At the r2SCAN+rVV10 level, an Al atom (in C2H6Al; bonded to 2 C, and to 3 Cu of the surface) of the adsorbed product of the step AlMe3 → AlMe2* + Me* on adsorbate-free Cu(111) (surface coverage 1.14 nm⁻²) (remark: the product may have lower forms) shows an Al–C bond length of 1.97 Å, a shortest Al–Cu_surf bond distance of 2.49 Å, a longest Al–Cu bond length to the surface of 2.83 Å and a z − z(top heavy atom of the adsorbate-free surface) of 2.1 Å.